Computed values

gallium(III) arsenide (#156), Mn atom occupying a Ga lattice site (Mn_Ga), 1/18 substitution
functional: PBE
calculated gap between filled and empty levels: 0.000 eV

tetragonal spinel LiZnNbO4 (P4322), W substituting for Nb, 1 in 4
functional: LDA
calculated widest gap near the Fermi level: 2.749 eV
calculated gap between filled and empty levels: 0.000 eV

TiGeSi (#15), (001) slab, d_slab = 4.3 Å
functional: PBEsol
surface energy: 1.80 J/m2

α-cristobalite germania, (001) slab, d_slab = 9.1 Å
functional: PBE+D3(BJ)
ionization energy: 7.84 eV

full-Heusler FeCo2Ge, (110) slab, d_slab = 8.0 Å
functional: PBE
remark: doubtful: it includes the strain energy of another functional's geometry
surface energy: 1.52 J/m2

WMoIn2As2 (C2/m)
functional: PBE
remark: doubtful: it includes the strain energy of another functional's geometry
energy of formation: 0.31 eV/atom

zinc blende aluminum arsenide (#216), (110) slab, d_slab = 12.2 Å
functional: PBE
electron affinity: 4.29 eV
experimental value: AlAs (F-43m): electron affinity 3.5 eV (300 K)

hcp hafnium, neutral H in an interstitial position (H_i), supercell of 36 atoms
functional: r2SCAN
density of states within about 0.4 eV of the Fermi level: 0.757 states/eV per atom

SnGeSi2O8 (Imm2), neutral Si vacancy (site 1 of 2), 36-atom cell, from the pure elements
functional: PBEsol
defect formation energy: 14.00 eV

barium disulfide (#15), As atom occupying a S lattice site (As_S), 6.25% As doping
functional: PBE
remark: doubtful
net spin moment of the cell: 1 μB

ordered AlP0.6As0.4 (#160), (11-20) slab, d_slab = 5.9 Å
functional: PBE
calculated band gap: 0.28 eV

ordered Ga0.5Al0.5N, (11-20) thin film, ~8 Å thick
functional: r2SCAN
ionization energy: 5.93 eV